DFT results

Compound	Space group	Theory	Remark	Result
W2RhIr5	Amm2	r2SCAN meta-GGA	-	field gradient Vzz (Rh) -1.70 ×10²¹ V/m²; field gradient's asymmetry (Rh) 0.23
Tl2SrCl4	P4122	r2SCAN+rVV10	-	field gradient Vzz (Sr) 3.60 ×10²¹ V/m²; field gradient's asymmetry (Sr) 0.85; quadrupole coupling size (Sr) 26.5 MHz; highest NQR line (Sr) 4.15 MHz
Sc3Au5	P-62m	r2SCAN meta-GGA	-	field gradient Vzz (Sc) 2.32 ×10²¹ V/m²; field gradient's asymmetry (Sc) 0.09; quadrupole coupling size (Sc) 12.4 MHz; highest NQR line (Sc) 2.65 MHz
Mg2HfSnN4	P2/m	r2SCAN meta-GGA	-	electron density of states mass 0.70 m_e; effective density of conduction states at 300 K 1.5e+19 per cm³; distance to the next conduction band 0.42 eV; hole mass 1.0 m_e; hole density of states mass 2.6 m_e; effective density of valence states at 300 K 1e+20 per cm³
RbLiU2Se4	Cmcm	r2SCAN+rVV10	-	volume 28.0 Å³/atom
YBi2Cu2O4Se2	I4/mmm	r2SCAN meta-GGA	-	mean Bader charge (Y) 2.29 e; mean Bader charge (Bi) 1.83 e; mean Bader charge (Cu) 0.43 e; mean Bader charge (O) -1.32 e; mean Bader charge (Se) -0.76 e
Ag2NiV2Te6	P-1	r2SCAN+rVV10	-	field gradient Vzz (Ag) -12.7 ×10²¹ V/m²; field gradient's asymmetry (Ag) 0.75; field gradient Vzz (Ni) 2.13 ×10²¹ V/m²; field gradient's asymmetry (Ni) 0.93; quadrupole coupling size (Ni) 8.33 MHz; highest NQR line (Ni) 4.73 MHz
CsLiPr2S4	Cmcm	HSE06 hybrid DFT	4f levels left out	computed band gap 2.64 eV
NaPtF6	R-3	r2SCAN meta-GGA	-	mean interband ε2 from 800 to 2500 nm 0.10
Ta8Co	I4/mmm	r2SCAN meta-GGA	-	log moment slope with log volume 2.40; hydrostatic bulk modulus 199 GPa
K2CuNiO4	Fdd2	r2SCAN+U	-	nearest neighbours (Ni–O) 1.78 Å; nearest neighbours (Cu–O) 1.81 Å; nearest neighbours (K–O) 2.53 Å
Co2Pt2O7	Fd-3m	r2SCAN+U	-	electrons per atom (filled shells, Co 3d) 7.1; band centre from the Fermi level (filled shells, Co 3d) -3.03 eV; electrons per atom (filled shells, Pt 5d) 7.4; band centre from the Fermi level (filled shells, Pt 5d) -4.06 eV; electrons per atom (filled shells, O 2p) 4.9; band centre from the Fermi level (filled shells, O 2p) -3.65 eV
CsTiGeI6	C2	r2SCAN+U+rVV10 shifted to the HSE06 gap	-	refractive index at long wavelengths 2.15; electronic permittivity 4.62; refractive index at 589 nm 2.62; birefringence at long wavelengths 0.144; birefringence at 589 nm 0.802; onset of direct absorption at 1 per μm 2.06 eV
Fe2Al3Si3	P21/c	r2SCAN meta-GGA	-	electrons per atom (filled shells, Fe 3d) 7.2; band centre from the Fermi level (filled shells, Fe 3d) -2.04 eV; electrons per atom (filled shells, Al 3p) 2.1; band centre from the Fermi level (filled shells, Al 3p) -5.04 eV; electrons per atom (filled shells, Si 3p) 2.8; band centre from the Fermi level (filled shells, Si 3p) -4.62 eV
Na2BeGeO4	P21/c	r2SCAN meta-GGA	-	hole mass (along [101]) 5.2 m_e; hole mass (along b) 13 m_e; hole mass (at 20° from [10−1]) 17 m_e
YTi2Rh3	P4/mmm	r2SCAN meta-GGA	-	unscreened plasma energy of free electrons 3.13 eV; least unscreened plasma energy over polarisations 1.81 eV; lowest plasmon 10.83 eV; sunlight absorbed by an opaque piece 44 %; daylight through a 10 nm film 25 %; width of hyperbolic range 0.00 eV
AlZrSbO6	P42nm	r2SCAN meta-GGA	-	bulk modulus 216 GPa
Ti6PtTe2	P-62m	r2SCAN meta-GGA	-	shear modulus 58.9 GPa; Young's modulus 154 GPa; Poisson ratio 0.31; density 7.53 g/cm³; hydrostatic bulk modulus 132 GPa; universal anisotropy index 0.05
Y3Ag3ZrSe8	R-3m	r2SCAN+rVV10	-	energy above hull 49 meV/atom; cohesive energy 4.75 eV/atom; density 5.84 g/cm³
Ba2RhPdGa6	R-3m	r2SCAN meta-GGA	-	nearest neighbours (Rh–Ga) 2.44 Å; nearest neighbours (Pd–Ga) 2.57 Å; nearest neighbours (Ba–Ga) 3.52 Å
VRu2Ir	Imm2	HSE06 hybrid DFT	-	computed band gap 0.00 eV
Ta4GaC2As	P-6m2	r2SCAN meta-GGA	-	shear modulus 126 GPa; Young's modulus 316 GPa; Poisson ratio 0.26; density 13 g/cm³; hydrostatic bulk modulus 216 GPa; universal anisotropy index 0.55
Ni3CuGe2	Imma	r2SCAN meta-GGA	-	nearest neighbours (Ni–Ge) 2.35 Å; nearest neighbours (Cu–Cu) 2.53 Å
ZrVAs	P21/m	r2SCAN meta-GGA	-	plasma frequency 1.22 eV; rms Fermi velocity 2.12 ×10⁵ m/s; resistivity times mean free path 73.6 ×10⁻¹⁶ Ω m²; lowest plasma frequency 1.09 eV; highest plasma frequency 1.32 eV; resistivity times mean free path along best axis 60.1 ×10⁻¹⁶ Ω m²
CsBeUN3	P21/m	r2SCAN shifted to the HSE06 gap	-	refractive index at 589 nm (at 31° from a) 2.13; refractive index at 589 nm (at 56° from c) 2.67; refractive index at 589 nm (along b) 2.71
Cs2Hg3S4	Ibam	r2SCAN+rVV10	-	energy of formation -0.75 eV/atom
CaCrRuP2	I-4m2	r2SCAN meta-GGA	-	resistivity times mean free path along worst axis 22.4 ×10⁻¹⁶ Ω m²; spin polarisation of current 33 %
Rb2Cd3Cl8	C2/m	r2SCAN+rVV10	-	distance to the next valence band 0.07 eV
RhInSn3	C2/m	r2SCAN meta-GGA	-	shear modulus 33.4 GPa; Young's modulus 87.6 GPa; Poisson ratio 0.31; density 8.07 g/cm³; hydrostatic bulk modulus 77.9 GPa; universal anisotropy index 0.50
Cu5Ga3	Cmmm	r2SCAN meta-GGA	-	resistivity times mean free path along worst axis 9.01 ×10⁻¹⁶ Ω m²
IrPt2Zn4	Cmmm	r2SCAN meta-GGA	-	volume 15.2 Å³/atom
Ti13Nb3	Amm2	r2SCAN meta-GGA	-	plasma frequency 3.23 eV; rms Fermi velocity 2.42 ×10⁵ m/s; resistivity times mean free path 12.2 ×10⁻¹⁶ Ω m²; lowest plasma frequency 3.15 eV; highest plasma frequency 3.32 eV; resistivity times mean free path along best axis 11.7 ×10⁻¹⁶ Ω m²